Computed values

r2SCAN run on cubic NbMnIrAl (F4̄3m), (110) slab, 4.3-Å-thick slab (remark: doubtful) finished: E_surf = 1.9 J/m²
EAM (force field) run on trigonal Ta₃Cu₂Al₃ (P3m1), (112̄0) slab, 4.4-Å-thick slab finished: E_surf = 1.3 J/m²
PET-OMAD-S (machine-learned potential) run on trigonal YInSnBr₆ (P312), (112̄0) slab, 14.8-Å-thick slab finished: E_surf = 0.2 J/m²
PBEsol run on tetragonal NbAu₂ (I4/mmm), (001) slab, 18.1-Å-thick slab finished: E_surf = 1.3 J/m²
r2SCAN run on tetragonal Ti₄TaFe₅ (P4/mmm), (110) slab, 6.2-Å-thick slab (remark: doubtful) finished: E_surf = 2.4 J/m²
AM05 run on tetragonal NaPoSe₂ (I4₁/amd), (001) slab, 11.9-Å-thick slab (remark: doubtful: it includes the strain energy of another functional's geometry) finished: E_surf = 0.3 J/m²
HSE06 run on trigonal BaBePH (P3m1), (112̄0) slab, 9.9-Å-thick slab finished: E_surf = 0.5 J/m²
vdW-DF-cx run on tetragonal LaNi₂SnP (P4/nmm), (100) slab, 8.5-Å-thick slab (remark: doubtful: it includes the strain energy of another functional's geometry) finished: E_surf = 1.4 J/m²
HSE06 run on tetragonal Hf₃Co₂Cu (P4/mmm), (110) slab, 8.9-Å-thick slab (remark: doubtful: it includes the strain energy of another functional's geometry) finished: E_surf = 1.6 J/m²
HSE06 run on tetragonal MgLaRhGe₂ (I4̄m2), (100) slab, 12.5-Å-thick slab (remark: doubtful: it includes the strain energy of another functional's geometry) finished: E_surf = 1.4 J/m²
optPBE-vdW run on orthorhombic TaNb₃O₈ (Immm), (001) slab, 7.0-Å-thick slab (remark: doubtful: it includes the strain energy of another functional's geometry) finished: E_surf = 1.1 J/m²
r2SCAN run on tetragonal Co₂CuAl₃ (P4/mmm), (110) slab, 6.0-Å-thick slab finished: E_surf = 1.9 J/m²
r2SCAN run on orthorhombic Hf₂ZrIn₃ (Cmmm), (010) slab, 6.6-Å-thick slab finished: E_surf = 1.5 J/m²
PBEsol run on tetragonal Sc₃Ru₂Ga (P4/mmm), (101) slab, 12.2-Å-thick slab finished: E_surf = 2.1 J/m²
PBEsol+SOC run on tetragonal FePdAl₂ (P4/mmm), (110) slab, 4.1-Å-thick slab finished: E_surf = 1.9 J/m²
r2SCAN run on TiRh3 (P63/mmc), (0001) surface, 10.8 Å film finished: E_surf = 2.3 J/m²